SrLa<sub>2</sub>SnN<sub>4</sub> (Cmcm, #63)
functional: r2SCAN shifted to the HSE06 gap
computed onset above band gap: 0.64 eV
onset of direct absorption at 10 per μm: 2.72 eV
direct absorption at 589 nm: 0.13 per μm
efficiency of an ideal solar cell 0.5 μm thick by direct absorption: 12.5 %

SrIn4Se7 (Pmn21)
functional: r2SCAN+rVV10 shifted to the HSE06 gap
computed onset above band gap: 0.16 eV
onset of direct absorption at 10 per μm: 2.92 eV
direct absorption at 589 nm: 0.00 per μm
efficiency of an ideal solar cell 0.5 μm thick by direct absorption: 16.5 %

NiAlW<sub>2</sub>O<sub>8</sub> (P1, #1)
functional: r2SCAN+U shifted to the HSE06 gap
computed onset above band gap: 0.05 eV
onset of direct absorption at 10 per μm: 3.34 eV
direct absorption at 589 nm: 3.5 per μm
efficiency of an ideal solar cell 0.5 μm thick by direct absorption: 28.8 %

InSnMoO<sub>6</sub> (P4<sub>2</sub>nm, #102)
functional: r2SCAN+U shifted to the HSE06 gap
computed onset above band gap: 0.88 eV
onset of direct absorption at 10 per μm: 3.45 eV
direct absorption at 589 nm: 0.00 per μm
efficiency of an ideal solar cell 0.5 μm thick by direct absorption: 6.2 %